First-principles data

Compound, Case, Method, Remark, Result
an O vacancy with added N near the interface of amorphous Al2O3 on amorphous InGaZnO4, 1.2 Å into the amorphous Al2O3 from interface 1, TASK, one site in one model; the glass itself may hold the carrier; includes a wider rearrangement of the stack; the same calculation in HSE06 missed its lab check, transition level above valence band of amorphous InGaZnO4 (+2/0) 0.95 eV
otherwise H-terminated Si(111), "band of the antisymmetric Ge-H stretch of GeH3 bonded to Si (2 modes per cell) at the reacting site after the step GeH4(g) → GeH3* + H* (at two neighbouring top atoms (bare Si and bare Si)), computational cell 1.2 nm² in area", rev-vdW-DF2, the product may have lower forms, mean length of the stretching bonds 1.542 Å
O diffusion into the Al/Sc-terminated Al₃Sc(111) surface, "weakest-bound O_ads of 9 per cell (10.3 atoms nm⁻²), starting in the first 2.15 Å below the surface and ending 2.15–4.3 Å below it, both at minimum-energy sites, coadsorbates staying on the surface", r2SCAN+rVV10 on rescaled rev-vdW-DF2 geometries, "not checked against measurements; the layer reconstructs the surface, and other reconstructions may be lower", overall barrier (without zero-point energy) 2.07 eV
conversion of adsorbed CH₃N(C)CH₂ and adsorbed oxygen into adsorbed CH₃N(C)CH and adsorbed OH on W(110), -, optB88-vdW//rev-vdW-DF2, not checked against measurements, reaction energy (each species adsorbed separately) 0.92 eV
gaseous Al(CH3)3, "N₂ bath gas at 100 Pa, reactant at 10 Pa", r2SCAN-D4//PBE0-D3(BJ), not checked against measurements, log10 of the equilibrium fraction of formula units that are monomers (100 °C) 0.0; log10 of the equilibrium fraction of formula units that are monomers (200 °C) 0.0; log10 of the equilibrium fraction of formula units that are monomers (300 °C) 0.0; log10 of the equilibrium fraction of formula units that are monomers (400 °C) 0.0
silylation channel of the gas-phase Pt(CH₃)₂(CO)₂ + SiH₄ reaction leading to Pt(SiH₃)(CH₃)(CO)₂ + CH₄, -, CCSD(T)//ωB97X-D3(BJ), "not checked against measurements; its basis overbinds saddles with such heavy atoms, so the barrier is probably too low", "transition-state enthalpy at 298 K (relative to the separated reactants, singlet path, step 2 of 2) 92.3 kJ/mol"
second transition state in the aqueous oxidation of the Si-H bond of Si(OSiH3)3-H (a cluster model of silicon's native oxide) by HOCl, "3 further explicit waters, etchant at 1 mol/L, multistep oxidation; at this point: H-O forms, Si-H breaks and O-Cl breaks", ωB97M-V/SMD//B3LYP-D4, -, Si-H Wiberg bond order (bond to the leaving group) 0.55; intrinsic atomic orbital charge on the central Si 1.68 e; intrinsic atomic orbital charge on the leaving H -0.19 e
non-crystalline In–Ga–Zn oxide with [In]:[Ga]:[Zn] = 1:3:6, "Zn atom (bonded to 4 O; 3.02 Å from the defect) at interstitial H (charge -1; as a hydroxyl; nearest metals Zn at 2.5 Å, Zn at 2.6 Å, In at 2.7 Å, Ga at 3.0 Å and Zn at 3.0 Å)", DFT-r2SCAN, "such values missed their lab check; a learned potential made the glass; it may ionize in a larger cell; metals trap two of the electrons, and in HSE06 such forms are almost never as stable as charge +1; includes a lasting rearrangement of the glass; the sign means little, as η is near 1", quadrupole coupling C_Q of ⁶⁷Zn 19.7 MHz; field-gradient asymmetry η 0.93
Rh3 cluster on a (101)-oriented α-cristobalite SiO₂ substrate with a surface density of 4.9 Si-H/nm², "most stable structure found, including reactions with the surface", r2SCAN+rVV10, "this method missed its lab check; it reacts with the surface, and a lower structure may well be missing", binding energy per atom against isolated adatoms (positive if bound) 0.99 eV; energy per atom relative to the bulk metal 2.16 eV; binding energy per atom against free atoms (positive if bound) 3.62 eV
gaseous AsHBr2, name: dibromoarsine, ωB97M-V//ωB97X-D3(BJ), -, vertical ionization energy 9.96 eV
clean Mo(110), "reaction Si(OH)(OtBu)3 → Si(OH)(OtBu)2* + OtBu* (Si(OH)(OtBu)3 = tris(tert-butoxy)(hydroxy)silane), 1.12 nm² of surface per supercell", rev-vdW-DF2//r2SCAN+rVV10, r2SCAN+rVV10 missed its lab check on barriers; crowded by its periodic images, transition-state energy (relative to the separated reactants) -1.40 eV
Ag_3 on clean α-Al₂O₃(0001), unreacted adsorbed state, DFT-PBEsol, the same calculation in r2SCAN+rVV10 missed its lab check; the flat form isn't level, energy of the heaped or upright form less the flat-lying form 0.13 eV
"a-InGaZnO₄ (low density, 5.53 g/cc)", "O atom (bonded to 1 In, 1 Ga and 2 Zn; 3.19 Å from the defect) at an O vacancy (charge 0; the missing O was bonded to 2 In and 1 Ga; nearest metals Ga at 1.8 Å, In at 1.8 Å, In at 2.7 Å, Ga at 2.9 Å and Zn at 3.3 Å)", LAK on r2SCAN geometries, such values missed their lab check; a learned potential made the glass, quadrupole coupling C_Q of ¹⁷O -4.02 MHz
amorphous Ga-Zn-O with Ga:Zn = 1:1, hydroxyl's H at interstitial H (charge -1; with two electrons trapped on metals), LAK on r2SCAN geometries, "such values missed their lab check, which had only other elements; a learned potential made the glass; some sites may ionize in a larger cell; most sites include a lasting rearrangement of the glass; most sites are probably less stable than at charge +1", size of the quadrupole coupling C_Q of ²H (mean over 8 sites) 0.237 MHz; size of the quadrupole coupling C_Q of ²H (lowest of 8 sites) 0.172 MHz; size of the quadrupole coupling C_Q of ²H (highest of 8 sites) 0.285 MHz; scatter (1σ) of the size of the quadrupole coupling C_Q of ²H (over 8 sites) 0.038 MHz
gas-phase dissociative electron attachment e⁻ + HfCp2(OH)2 → HfCp(OH)2⁻ + Cp, -, r2SCAN-D4//ωB97X-D3(BJ), not checked against measurements, thermochemical threshold energy at 0 K 3.45 eV
silylation channel of the gas-phase InCl₃ + SiH₄ reaction leading to In(SiH₃)Cl₂ + HCl, -, ωB97M-V//ωB97X-D3(BJ), not checked against measurements, reaction enthalpy at 298 K 54.0 kJ/mol; Gibbs energy of reaction at 100 °C and 1 bar 46.7 kJ/mol; Gibbs energy of reaction at 200 °C and 1 bar 45.0 kJ/mol; Gibbs energy of reaction at 300 °C and 1 bar 43.1 kJ/mol; Gibbs energy of reaction at 400 °C and 1 bar 41.3 kJ/mol